{"compound": "bixbyite In2O3", "space_group": "Ia-3", "system": "Mg on In's site next to a vacancy of In, charge 0, spin 1, on the In site with 6 O at a mean 2.18 Å and the In site with 6 O at a mean 2.19 Å, about C1 symmetry", "method": "PBEsol on HSE06 geometries", "N↑ − N↓ summed over all In atoms [electrons]": 0.01, "N↑ − N↓ summed over all Mg atoms [electrons]": 0.00, "N↑ − N↓ summed over all O atoms [electrons]": 1.99}